First-principles data

Crystal, Space group, Case, Functional, Remark, Result
zinc(II) oxide, -, "pair made of H at an interstitial site and a substitutional Ag impurity at the Zn site, charge +1, spin 1/2, about Cs symmetry, nucleus: Zn with 4 O at 1.94 to 2.01 Å, 3.03 Å from the atom with the most spin, mean of 2 alike", PBEsol on HSE06 geometries, sensitive to the k-mesh, Voronoi spin population of the atom 0.012 electrons
(100) surface of β-ZrF₄ with one ZrF₄ unit added, -, "added Zr atom (originally bonded to 6 F) carrying 2 NMe3, 1.54 nm^2 surface supercell", r²SCAN+rVV10, -, QTAIM charge of the Zr atom 2.77 e; combined Bader charge of the ligands 0.33 e; outward displacement of the Zr atom 0.38 Å; shortest zirconium–surface bond length 2.15 Å; number of remaining Zr–surface bonds 4
"hydroxylated α-Al2O3(0001), with 15.3 bridging OH per nm²", -, "Pt atom (in a molecule with no bond to the surface; bonded to 8 C) of intact adsorbed Pt(MeCp)Me3, coverage 0.73 per nm²", r²SCAN+rVV10, -, length of the shortest platinum–carbon bond 2.06 Å; longest Pt–C bond 2.35 Å; height relative to the topmost heavy atom of the surface before adsorption 4.0 Å
gaseous NbCl5(NHMe2), -, name: pentachloro(dimethylamine)niobium, binary-encounter-Bethe (BEB) theory on G0W0 levels//ωB97X-D3(BJ), not checked against measurements, peak electron-impact total ionization cross section (TICS) 30.7 Å²; electron energy E_max at peak ionization cross section 70 eV
freestanding AlN thin film with (100) surfaces and 8 cation layers derived from the Fm-3m rocksalt structure, -, "2×2 slab, coverage of 2 HF per 32 Å² on each face", r²SCAN+rVV10, not checked against measurements, "energy difference between the parent bulk and wurtzite (P63mc), parent minus wurtzite 289.1 meV per cation"
amorphous phase of In-Ga-Zn-O with 1:3:2 cation stoichiometry, -, "Ga atom (with a share of the trapped electrons; neighbours O at 1.92, 1.93 and 1.94 Å; nearest metal Zn at 2.56 Å; 1.55 Å from the defect) at an O vacancy (charge 0; the missing O was bonded to 2 Ga and 2 Zn; nearest metals Zn at 1.5 Å, Ga at 1.5 Å, Zn at 2.3 Å, Ga at 2.3 Å and Ga at 3.5 Å)", DFT-r2SCAN, a learned potential made the glass, s-electron gain inside the atomic sphere vs. the same atom with no defect 0.10
α-quartz silicon dioxide, P3₂21, "pair made of interstitial O and a substitutional Hf impurity at the Si site, charge +2, spin 1, about C1 symmetry, nucleus: O with 2 Si at 1.61 to 1.62 Å, 2.57 Å from the atom with the most spin", DFT-HSE06, -, Fermi contact hyperfine coupling a_iso of ¹⁷O -2.20 MHz; ¹⁷O anisotropic hfi parameter (A∥ − a)/2 -1.57 MHz; electric quadrupole interaction constant eQV_zz/h of O-17 -5.32 MHz; asymmetry parameter η 0.15; Voronoi spin population of the atom 0.013 electrons; integrated s spin density inside the atomic PAW sphere 0.001 electrons
diffusion of the pair of substitutional Cl and a vacancy on Si sites in bulk tetragonal MoSi2, -, -, DFT-PBEsol, the same calculation in r2SCAN missed its lab check, energy barrier for migration 1.41 eV
hafnium zirconate, Pc, "substitutional N impurity at the O site, initially on an O site coordinated by 2 Hf + 2 Zr (mean bond 2.19 Å), after trapping an electron on an O site with 2 Hf + 2 Zr (mean bond 2.19 Å), magnetic moment 0 μB for q = +5 and 1 μB for q = +4, q = +4 in its metastable geometry", DFT-HSE06, it has rearranged away from the named sites; one charge is never the lowest (negative U); an unsure charge correction; a lower structure may be missing; such values missed their lab check, "E_rel (q = +5, from the q = +4 geometry) 1.35 eV; S (q = +5, from the q = +4 geometry) 58; energy of the effective phonon mode at charge +5, 1D configuration coordinate for the +5/+4 transition 19 meV; E_rel (q = +4, from the q = +5 geometry) 1.21 eV; S (q = +4, from the q = +5 geometry) 50; energy of the effective phonon mode at charge +4, 1D configuration coordinate for the +5/+4 transition 20 meV"
hexagonal lanthanum(III) oxide, -, "substitutional Ni impurity at the La site, μ_tot(q = -2) = 1 μB, μ_tot(q = -3) = 0 μB", DFT-r2SCAN, it has rearranged away from the named sites, configuration coordinate displacement ΔQ for the -2/-3 transition 5.06 amu^½ Å; maximum ionic displacement between the -2 and -3 charge states 0.50 Å
3C-carborundum, F-43m, "pair made of a C-site vacancy and a substitutional P impurity at the Si site, 3C, q = 0, S = 1/2, approx. Cs point group", DFT-HSE06, -, total spin population on the C atoms 0.28 electrons; total spin population on the P atoms 0.02 electrons; total spin population on the Si atoms 0.70 electrons
dissociation of adsorbed NH₂ into adsorbed NH and H on the Al/Ru-terminated RuAl(110) surface, -, -, rev-vdW-DF2, -, "d_TS(N-H), breaking bond 1.37 Å; TS imaginary mode frequency with a frozen slab (absolute value) 1091 cm-1; total net Bader charge of the adsorbed species in the TS geometry -0.83 e; ΔE_ZPE‡ for the forward reaction -0.18 eV"